Calculated properties

According to DFT (r2SCAN), CaAuAs in P6_3/mmc has a quadrupole coupling size (Au) of 554 MHz and a highest NQR line (Au) of 277 MHz. At the r²SCAN + spin-orbit coupling level, Rh8Zn5B4 in Cmmm (remark: The undoped crystal's own electrons and holes change the coefficient by 10 μV/K or more up to 10²¹ per cm³ at 300 K, up to 10²¹ at 600 K and up to 10²¹ at 900 K, and the second set's often at heavier doping and lower temperature too. Those values hang on the overlap, and on giving electrons and holes the same relaxation time. r2SCAN can close a real gap) shows a undoped Seebeck coefficient with scattering by density of states (300 K) of 0 μV/K, a undoped Seebeck coefficient with scattering by density of states (600 K) of 5 μV/K and a undoped Seebeck coefficient with scattering by density of states (900 K) of 4 μV/K. According to DFT (r2SCAN), amorphous Fe-P-Zr-Ga alloy (21 at.% P, 8 at.% Zr and 6 at.% Ga, balance Fe) (remark: a learned potential made the glass; the density missed its lab check) has a mean coordination by solid-angle shells of 11.880 and a mean bond length by solid-angle shells of 2.617 Å. At the DFT (r2SCAN) level, Lu3Ni on amorphous SiO2 (remark: a learned potential made the glass; the effective work function missed its lab check) shows a unrelaxed work of separation of 2.589 J/m². At the r²SCAN+rVV10 with HSE06 band edges level, trigonal La2O3(0001) on rhombohedral Bi2Te2S(0001) (remark: this method missed its lab check) shows a conduction offset (film less substrate) of 3.60 eV. According to DFT (r2SCAN), W2AlB2 in P4/mbm has a least unscreened plasma energy over polarisations of 3.82 eV. At the DFT (r2SCAN) level, YbMgNi4 in F-43m shows a states at the Fermi level per eV per atom of its element (Yb 5d) of 0.42, a states at the Fermi level per eV per atom of its element (Yb 4f) of 3.26 and a states at the Fermi level per eV per atom of its element (Ni 3d) of 0.87. At the DFT (r2SCAN) level, KV5Se8 in Cm shows a Curie Weiss temperature of 588 K. At the r²SCAN+rVV10 with HSE06 band edges level, Cl_F in C32H28F6N8O4Zn in P-1 (site 2i at 0.5 1.0 0.66, in equilibrium with the phases into which the crystal would decompose) shows a formation energy with Fermi level in mid gap of 0.68 eV. At the r²SCAN+rVV10 level, I41md NbAs(001) on I4/m Ti4O5(001) (remark: the work of separation and contact potential missed their lab checks) shows a work of separation of 1.48 J/m². According to r²SCAN + spin-orbit coupling, Co4Pd2Pt in Cmmm has a magnetic anisotropy constant of 0.17 MJ/m³, a magnetic anisotropy energy of 0.023 meV per magnetic atom and a magnetic anisotropy field of 0.37 T. At the r²SCAN + spin-orbit coupling level, holes in CaSn4Se5 in Immm (remark: The undoped crystal's own electrons and holes change the coefficient by 10 μV/K or more up to 10¹⁸ per cm³ at 300 K, up to 10¹⁹ at 600 K and up to 10¹⁹ at 900 K, and the second set's often at heavier doping and lower temperature too. Those values hang on the gap, and on giving electrons and holes the same relaxation time. r2SCAN usually makes a gap too narrow. HSE06 gives these bands a gap of 0.23 eV) shows a highest power factor over relaxation time (with a coefficient of at least 100 microvolt per K, 900 K) of 35 ×10¹⁰ W/(m K² s). At the DFT (r2SCAN) level, BaCaGa in I4mm shows a field gradient Vzz (Ba) of -5.47 ×10²¹ V/m², a field gradient's asymmetry (Ba) of 0.11, a quadrupole coupling size (Ba) of 31.2 MHz, a highest NQR line (Ba) of 15.6 MHz and a field gradient's asymmetry (Ca) of 0.05. According to r²SCAN+rVV10, Vac_Cr^0 in LiCr2TiSe6 in P-3m1 (Cr-rich) (remark: ends as Li on Cr's site, 4.8 Å from a vacancy of Li) has a formation energy of 4.0 eV. At the DFT (r2SCAN) level, Ba2CeNpO6 in Fm-3m shows a formation energy of -3.4 eV/atom. At the r²SCAN + spin-orbit coupling level, Cr2Te3 in R-3 shows an orbital moments (spins along c, Te) of 0.027 μB and an orbital moments (spins along a, Te) of 0.027 μB.